Computed values

Compound  Theory  Remark  Reaction energy (each species adsorbed separately) [eV]
Ti(NH)Br4*-to-Ti(HBr)NBr3* step over the N/Ti-terminated TiN(100) facet  RPBE//rev-vdW-DF2  this method puts whole depositions too far uphill  1.32